Q: What does r2SCAN+SOC give for a neutral N monovacancy (site 1 of 3) in VW5N6 (P-6m2, #187) (48-atom supercell, referenced to the pure elements) (remark: doubtful: it includes the strain energy of another functional's geometry)?
A: The E_form is -0.26 eV.

Task: estimate the vdW-DF3-opt1 result for a neutral Se monovacancy (site 2 of 3) in Pb7Se6Te (R-3m, #166) (42-atom supercell, referenced to the pure elements) (remark: doubtful: it includes the strain energy of another functional's geometry).
Answer: E_form 2.40 eV

Q: What does GGA-PBEsol give for a neutral N monovacancy (site 4 of 7) in Ga4Al4N7P (Cm, #8) (32-atom supercell, referenced to the pure elements)?
A: The E_form is 3.57 eV.

Task: estimate the GGA-PBEsol result for neutral interstitial K in KCr5S8 (C2/m, #12) (28-atom supercell, referenced to the pure elements) (remark: not the ground state).
Answer: E_form 0.35 eV

Task: estimate the HSE result for neutral interstitial Si in La2RhSi3 (P6/mmm, #191) (24-atom supercell, referenced to the pure elements) (remark: doubtful: it includes the strain energy of another functional's geometry).
Answer: E_form 1.56 eV

Q: What does r²SCAN give for a neutral vanadium monovacancy (5-fold site) in V4C3 (Cmmm, #65) (in the vanadium-rich limit, using a cell of 28 atoms)?
A: The E_form is 4.91 eV.

Q: What does r2SCAN+rVV10 give for a neutral S monovacancy (site 1 of 4) in TlCr5S8 (C2/m, #12) (28-atom supercell, referenced to the pure elements) (remark: not the ground state; doubtful: it includes the strain energy of another functional's geometry)?
A: The E_form is 3.48 eV.

Task: estimate the AM05 result for a neutral Sb monovacancy (site 3 of 3) in In8P3As2Sb3 (Cm, #8) (48-atom supercell, referenced to the pure elements) (remark: doubtful: it includes the strain energy of another functional's geometry).
Answer: E_form 1.53 eV

Task: estimate the PET-MAD-S 1.6 (machine-learned potential) result for a neutral interstitial B atom in Hf3GaN2 (P63/mmc, #194) (48-atom supercell, referenced to the pure elements).
Answer: E_form 0.15 eV

Task: estimate the SevenNet-l3i5 (machine-learned potential) result for a neutral P monovacancy (site 1 of 2) in In6N2P3As (Cm, #8) (36-atom supercell, referenced to the pure elements).
Answer: E_form 1.34 eV

Task: estimate the GGA-PBEsol result for a neutral O monovacancy (site 3 of 7) in rubidium hexatitanate (Rb2Ti6O13) (C2/m, #12) (42-atom supercell, referenced to the pure elements).
Answer: E_form 5.73 eV

Q: What does HSE give for a neutral Ca monovacancy in CaCuSn (P31m, #157) (27-atom supercell, referenced to the pure elements) (remark: doubtful: it includes the strain energy of another functional's geometry)?
A: The E_form is 2.29 eV.

Q: What does r²SCAN give for a neutral As monovacancy (site 1 of 6) in Ga4PAs3 (P3m1, #156) (48-atom supercell, referenced to the pure elements) (remark: doubtful)?
A: The E_form is 3.68 eV.

Q: What does BEEF-vdW give for a neutral Se monovacancy (site 1 of 6) in In7GaTe2Se6 (Pm, #6) (32-atom supercell, referenced to the pure elements) (remark: doubtful: it includes the strain energy of another functional's geometry)?
A: The E_form is 2.09 eV.

Q: What does HSE give for a neutral Zr-on-Ti antisite defect in ZrTi2O6 (C2, #5) (36-atom supercell, referenced to the pure elements) (remark: doubtful: it includes the strain energy of another functional's geometry)?
A: The E_form is -0.34 eV.

Q: What does MACE-MPA-0 (machine-learned potential) give for a neutral Mn vacancy (13-fold site) in Mn6BGe2 (P-62m) (27-atom cell, from the pure elements)?
A: The E_form is 0.92 eV.